Simulation summary

Compound & Space group & System & Theory & Remark & Formation energy E$_{f}$ [eV] \\
\hline
SrAuBi & #186 & neutral Au vacancy defect, 24-atom cell, from the pure elements & r²SCAN & doubtful & 0.56 \\
Hf12Al3Sn & P4/mmm & neutral Hf vacancy (site 4 of 5), 32-atom cell, from the pure elements & PBEsol & - & 2.44 \\
ordered Sn$_{0.125}$Ge$_{0.875}$ & #115 & neutral Sn vacancy defect, 32-atom cell, Ge-rich & PBEsol & - & 2.16 \\
TlIn$_{4}$I$_{5}$ & #166 & neutral In-on-I antisite defect (site 1 of 3), 30-atom cell, from the pure elements & HSE06 & doubtful: it includes the strain energy of another functional's geometry & 3.01 \\
Y$_{7}$Pd$_{2}$Se$_{2}$ & #44 & neutral Y vacancy defect (next to 2 Pd and 2 Se), 33-atom cell, from the pure elements & rev-vdW-DF2 & doubtful: it includes the strain energy of another functional's geometry & 2.59 \\
Ta$_{3}$Ru$_{4}$Cu & #47 & neutral Cu-on-Ta antisite defect (8-fold site), 32-atom cell, from the pure elements & r²SCAN & - & 1.01 \\
PtAu$_{7}$ & #225 & neutral Au-on-Pt antisite defect, 32-atom cell, Au-rich & r2SCAN+SOC & doubtful: it includes the strain energy of another functional's geometry & -0.04 \\
Ga6P3AsSb2 & P3m1 & neutral Sb vacancy (site 2 of 2), 36-atom cell, from the pure elements & PBEsol+D3(BJ) & doubtful: it includes the strain energy of another functional's geometry & 2.03 \\
Rb$_{2}$AgCl$_{7}$ & #12 & neutral Rb vacancy defect, 40-atom cell, from the pure elements & r²SCAN & - & 5.77 \\
Sn2Pt3S2Se8 & P3m1 & neutral Se interstitial, 45-atom cell, from the pure elements & MS1 & doubtful: it includes the strain energy of another functional's geometry & 1.86 \\
Sc4AsSb2Bi & P2/m & neutral Bi-on-Sc antisite (next to 1 As, 2 Bi and 3 Sb), 32-atom cell, from the pure elements & r2SCAN+SOC & - & 3.86 \\
Zr2TiS6 & P-3m1 & neutral Zr vacancy, 36-atom cell, from the pure elements & r2SCAN+D3(BJ) & - & 10.13 \\